DFT results

We ran ωB97M-V/SMD//B3LYP-D4 on the second transition state in the aqueous cleavage of the In-O bond of In(OH)2(H2O)-OZn(OH)(H2O)2 (a cluster model of an oxide of In, Ga, Zn or Sn, such as IGZO or ITO) by H3PO4 (3 further explicit waters, etchant at 1 mol/L, a path on which the metal first binds the new group; at this point: In-O breaks and H transfer) and found that its In(central)–O(leaving) Wiberg index is 0.23, its intrinsic atomic orbital (IAO) charge on the In center is 1.54 e and its IAO charge q(O) of the leaving atom is -0.86 e.